Computed values

Crystal  System  Method  Remark  Energy relative to the rutile phase [meV per formula unit]
TiO2 (anatase, 16 f.u. cell, 1 Si in place of Ti)  zero applied stress  HSE06 on r2SCAN+rVV10 geometries  the same calculation in r2SCAN+rVV10 missed its lab check; these methods wrongly put other TiO2 phases below rutile  -80.5
anatase TiO2 supercell of 16 formula units with 2 Ti replaced by Ga and 1 O vacancy  fully optimized lattice, most stable atomic arrangement found  r2SCAN+rVV10  this method missed its lab check; these methods wrongly put other TiO2 phases below rutile  18.7